Simulation summary

the reaction Ru(acac)2(CO)2* → Ru(acac)(CO)2* + acac* on Ru(0001) precovered with 5.7 NH per nm², 1.59 nm² cell, acac: acetylacetonate by r2SCAN+rVV10//rev-vdW-DF2 (remark: the same calculation in rev-vdW-DF2 missed its lab check on clean surfaces' barriers; DFT didn't follow the whole path; the clean surface's value is doubtful) => ETS(covered) − ETS(clean), both relative to the gas phase 0.94 eV